- (110) cubic boron monoarsenide surface in F-43m, no. 216, thickness t = 15.2 Å: HSE03 theoretical band gap 0.83 eV [experiment: BAs (cubic, F-43m): band gap 2.1 eV (single crystal, (110) face, approximate, interior of cleaved surface, p-type, possible tip-induced band bending, scanning tunnelling spectroscopy)]
- ordered Al0.75Ga0.25Sb in P-43m, no. 215: PET-OMAD-S (machine-learned potential) volume 29.0 Å³ per atom
- (110) cesium silicofluoride surface in Fm-3m, no. 225, thickness t = 9.4 Å: PBEsol mean distance to the nearest neighbour 2.016 Å, distance between the film's outermost nuclei 8.509 Å, shortest distance between two atoms 1.698 Å
- SrCd2PAs in P4mm, no. 99: PBE theoretical widest gap near the Fermi level 0.723 eV, theoretical gap between filled and empty levels 0.723 eV
- ordered W0.25Mo0.75 in Immm, no. 71: PBE density of states within about 0.2 eV of the Fermi level 0.557 states/eV per atom, mean Fermi velocity 7.317 10⁵ m/s
- (10-10) molybdenum mononitride surface in P6_3/mmc, no. 194, thickness t = 9.8 Å: PBEsol work function 4.86 eV [experiment: MoN (phase not stated): work function 5.33 eV (capacitor top electrode material)]
- RbKS3 in Cmc21, (100) surface, 11.0 Å film: PBEsol electron affinity 3.24 eV
- TeSe5 in P1, no. 1, neutral selenium interstitial (Se_{i}), simulation box of 30 atoms: HSE06@PBE theoretical widest gap near the Fermi level 1.344 eV, theoretical gap between filled and empty levels 1.344 eV
- diantimony triselenide in Pnma, no. 62: PBEsol+D3(BJ) theoretical band gap 0.72 eV [experiment: band gap 1.2 eV (300 K)]
- Fe2Co3 in I4/mmm, no. 139: PBE density of states within about 0.4 eV of the Fermi level 0.784 states/eV per atom, spin polarisation near the Fermi level -59.49 %, largest spin moment on one atom 2.713 μB
- CuCrTe2 in P-4m2, no. 115, two-dimensional (2D) nanosheet, 1 layer thick: PET-OMat-S (machine-learned potential) (remark: doubtful: it includes the strain energy of another functional's geometry) energy of formation -0.06 eV per atom
- (100) Al3P2As surface in I-4m2, no. 119, thickness t = 5.9 Å: vdW-DF-C09 electron affinity 5.09 eV
- TiGeO4 in I41/a, (001) surface, 7.7 Å film: LDA (remark: doubtful: it includes the strain energy of another functional's geometry) surface energy 1.02 J/m²
- (001) ordered Hf0.5Ti0.5O2 surface in P2/c, no. 13, thickness t = 5.1 Å: HSEsol theoretical band gap 4.58 eV [experiment: Hf0.5Ti0.5O2 (orthorhombic, Pbcn): optical gap 3.42 eV (film, annealed, indirect allowed transition, XPS Hf:Ti 0.38:0.62, optical absorption)]
- Be3ZnO4 in Amm2, no. 38, neutral antisite beryllium on the zinc sublattice (Be_{Zn}), relative to the pure elements, supercell of 32 atoms: PBE defect formation energy -3.01 eV
- layered LiMoO2 in R-3m, no. 166: PBE density of states within about 0.2 eV of the Fermi level 0.243 states/eV per atom, mean Fermi velocity 6.583 10⁵ m/s